First-principles data

Fluorine at the oxygen position (F_O) in cesium sodium titanium oxide CsNaTiO3 in Cmcm, #63 (Wyckoff 8e, x = 0.29, y = 0, z = 0) was studied in r²SCAN with HSE06 band edges, where its (+/0) donor level above the valence band equals 4.23 eV and its donor ionization energy (+/0) equals 0.93 eV.
Within r2SCAN meta-GGA, beryllium at the gallium position next to carbon at the oxygen position (Be_Ga–C_O) in β-Ga2O3 in C2/m, #12 is found to have a (3+/+) transition level above the valence band of 1.98 eV, a (+/-) transition level above the valence band of 2.25 eV and a (-/2-) double acceptor level above the valence band of 3.10 eV.